Computed values

crystal; case; functional; remark; Ti 2p3/2 core ionization energy (relative to the vacuum level of the surface with no adsorbate, calibrated using one experimental peak) [eV]
silicon (100) surface in the 2×1 reconstruction with one chlorine atom bonded to each dimer atom; "Ti atom (in C4H12O4Ti; bonded to 4 O, and to Cl of the surface) of reacted Ti(OMe)4 (turned into C4H12ClO4Ti (with Cl from the slab, on Si)), coverage 0.85 per nm²"; PBEsol ΔSCF on r²SCAN+rVV10 geometries; "its lab check passed, but had no case like this; its calibration, in a metal, may not carry over; other products may be lower; less sure, as electrons probably drifted into a level that the hole pulls down; less sure for a transition metal in a compound"; 462.33
pristine anatase TiO2(101); "surface Ti atom (bonded to 5 O, and to N of the adsorbate; 0.7 Å below the adsorbate-free surface's top heavy atom) beside intact adsorbed HNMe2, coverage 0.86 per nm²"; r²SCAN ΔSCF on r²SCAN+rVV10 geometries; "its calibration, in a metal, may not carry over; less sure for a transition metal in a compound"; 463.33